Formula & Space group & Case & Method & Remark & Result \\
\hline
Si & - & indium–vacancy pair (In$_{\mathrm{Si}}$–Va$_{\mathrm{Si}}$), charge -1, spin 1, about D3d symmetry, nucleus: Si with 4 Si at 2.35 to 2.36 Å, 3.91 Å from the atom with the most spin, mean of 12 alike & PBEsol on HSE06 geometries & - & local spin population from Voronoi analysis 0.019 electrons \\
monoclinic HfO2 & P21/c & interstitial Ru, charge -1, spin 1/2, about C1 symmetry, nucleus: Hf with 7 O at 2.06 to 2.32 Å and 1 Ru at 2.68 Å, 2.68 Å from the atom with the most spin & PBEsol on HSE06 geometries & this charge is never the stable one & local spin population from Voronoi analysis 0.016 electrons \\
4H-SiC & P63mc & interstitial F next to interstitial F, 4H polytype, charge -1, spin 1/2, about Cs symmetry, nucleus: Si with 4 C at 1.89 Å, 3.04 Å from the atom with the most spin & HSE06 & this charge is never the stable one & local spin population from Voronoi analysis 0.002 electrons; s-projected spin magnetization within the atom's PAW sphere 0.001 electrons \\
quartz (SiO$_{2}$) & P3$_{2}$21, trigonal & fluorine-vacancy pair (F$_{\mathrm{O}}$–Va$_{\mathrm{Si}}$), charge -2, spin 1/2, about C1 symmetry, nucleus: Si with 4 O at 1.58 to 1.66 Å, 3.54 Å from the atom with the most spin & r²SCAN on HSE06 geometries & HSE06, which gave the structure, may spread the hole too far & local spin population from Voronoi analysis 0.013 electrons \\